Zr2Hf(10-12) slab [P6/mmm, hexagonal] by r²SCAN => E_vac − EF 3.59 eV
Mo2Ta(1 1 6) slab [I4/mmm, tetragonal] by r²SCAN => E_vac − EF 3.95 eV
CoSc3(0 2 1) slab [Cmcm, orthorhombic], non-spin-polarized by r²SCAN => E_vac − EF 2.86 eV
Fe2Mn3Si3(11-22) slab [P63/mcm, hexagonal] by r²SCAN => E_vac − EF 4.29 eV
ScGe3(1 1 1) slab [Cmcm, orthorhombic] by r2SCAN+rVV10 => E_vac − EF 4.05 eV
Pb2Pd3As(5 1 0) slab [Cmc21, orthorhombic] by r²SCAN => E_vac − EF 4.16 eV
Ta5W3 [P4/mmm], (110) surface by r2SCAN+rVV10 => E_vac − EF 4.95 eV
AlV2N(10-12) slab [P63/mmc, hexagonal] by r2SCAN+rVV10 => E_vac − EF 3.92 eV
TiCoPt [Cmcm], (111) surface by r²SCAN => E_vac − EF 4.29 eV
Co3Nb2Ge(11-22) slab [P63/mmc, hexagonal] by r²SCAN => E_vac − EF 4.26 eV
Pd5La3Si(1 2 0) slab [Imma, orthorhombic] by r²SCAN => E_vac − EF 3.13 eV
CuTi2Sb3(0 0 1) slab [P-4m2, tetragonal] by r²SCAN => E_vac − EF 4.52 eV
PdNiSi2(0 1 1) slab [P21/m, monoclinic], non-spin-polarized by r²SCAN => E_vac − EF 4.76 eV
Th2ZnGa3 [Fmmm], (110) surface by r2SCAN+rVV10 => E_vac − EF 3.81 eV
Sn3Ir2(21-30) slab [P63/mmc, hexagonal] by r²SCAN => E_vac − EF 4.55 eV
La3Mg2 [I4/mmm], (110) surface by r2SCAN+rVV10 => E_vac − EF 3.30 eV